Calculated properties

Crystal  System  Theory  Remark  Result
SiCl2SiCl3 adsorbed on Si-terminated PtSi(011) (axes b < a < c)  -  rev-vdW-DF2  -  shortest Si_ads–Si_surf distance 2.35 Å; longest Cl-Si bond length in the adsorbate 2.07 Å; d_Si–Si of the adsorbed species 2.36 Å
SiBr on Si-terminated tetragonal MoSi2(112) in the presence of preadsorbed oxygen (12.1 × 10¹⁴ atoms/cm²)  1.24 nm² cell  rev-vdW-DF2  the surface itself rearranges; the layer has a lower arrangement that the search missed; may include a further rebuilding of the surface  shortest Si_ads–Si_surf distance 2.34 Å; d_min(Si–Mo), adsorbate Si to surface Mo 3.19 Å; d_min(Br–Si), adsorbate Br to surface Si 2.60 Å; intra-adsorbate Si–Br bond length 2.45 Å
SiH3 adsorbed on Ni/Si-terminated NiSi(111) precovered with 0.6 iPr-dad per nm²  1.54 nm² cell, iPr-dad: 1,4-diisopropyl-1,4-diazabutadiene  rev-vdW-DF2  -  shortest Si_ads–Si_surf distance 2.35 Å; intra-adsorbate Si–H bond length 1.50 Å
SiCl adsorbed on Si-terminated ZrSi2(021) (axes c < a < b)  -  rev-vdW-DF2  -  shortest Si_ads–Si_surf distance 2.41 Å; d_min(Si–Zr), adsorbate Si to surface Zr 2.94 Å; intra-adsorbate Si–Cl bond length 2.09 Å
SiI2CH3 adsorbate on the silicon-terminated (112) face of tetragonal-phase WSi2  -  rev-vdW-DF2  -  shortest Si_ads–Si_surf distance 2.34 Å; intra-adsorbate C–H bond length 1.10 Å; intra-adsorbate C–Si bond length 1.87 Å; intra-adsorbate Si–I bond length 2.49 Å
ring fragment cyclo[C(CH2CH3)(SiI)CHCHCHCH] adsorbed on the Si-terminated NiSi2(111) facet  -  rev-vdW-DF2  -  shortest Si_ads–Si_surf distance 2.40 Å; d_min(Si–Ni), adsorbate Si to surface Ni 2.40 Å; d_min(C–Si), adsorbate C to surface Si 1.97 Å; largest C-C bond length inside the adsorbate 1.59 Å; intra-adsorbate C–Si bond length 1.96 Å; intra-adsorbate Si–I bond length 2.56 Å
SiOCH(CH3)2 adspecies on the Si termination of C54 TiSi2(111)  -  rev-vdW-DF2  -  shortest Si_ads–Si_surf distance 2.37 Å; d_min(Si–Ti), adsorbate Si to surface Ti 2.60 Å; d_C–C of the adsorbed species 1.52 Å; intra-adsorbate C–O bond length 1.45 Å; intra-adsorbate O–Si bond length 1.65 Å
SiCH3 adsorbed on the Si-terminated CoSi2(111) surface precovered with 16.1 Si atoms/nm²  1.12 nm² cell  rev-vdW-DF2  -  shortest Si_ads–Si_surf distance 2.45 Å; intra-adsorbate C–H bond length 1.10 Å; intra-adsorbate C–Si bond length 1.89 Å
surface-bound SiH3 on silicon-terminated NbSi2(10-12)  -  rev-vdW-DF2  -  shortest Si_ads–Si_surf distance 2.33 Å; d_min(Si–Nb), adsorbate Si to surface Nb 2.86 Å; d_min(H–Nb), adsorbate H to surface Nb 2.04 Å; longest Si-H bond length in the adsorbate 1.59 Å
surface-bound SiCl2I2 on silicon-terminated Mo3Si(110)  -  rev-vdW-DF2  -  shortest Si_ads–Si_surf distance 2.41 Å; d_min(Cl–Mo), adsorbate Cl to surface Mo 2.55 Å; d_min(I–Mo), adsorbate I to surface Mo 2.85 Å; longest Cl-Si bond length in the adsorbate 2.31 Å; longest Si-I bond length in the adsorbate 2.88 Å
SiH3 on TaSi2(10-12) with Si termination and an Cl precoverage of 9.2 per nm²  1.53 nm² cell  rev-vdW-DF2  the surface itself rearranges; the layer rearranges into a higher form than its reference, and a lower one may exist; may include a further rebuilding of the surface; the layer is metastable  shortest Si_ads–Si_surf distance 2.32 Å; d_min(Si–Ta), adsorbate Si to surface Ta 2.92 Å; d_min(H–Ta), adsorbate H to surface Ta 1.94 Å; longest Si-H bond length in the adsorbate 1.61 Å
SiH2(NMe2)2 adsorbed on bare Si(100), with buckled dimers (p(2×2))  coverage 0.85 per nm², intact  r2SCAN+rVV10  partly dissociated, with a bond stretched by over 18%  d(Si_ads–Si_surf), shortest 2.38 Å; d_min(N_ads-Si_surf) 1.87 Å; largest change in Si-N bond length on adsorption 0.432 Å; largest change in C-N bond length on adsorption 0.032 Å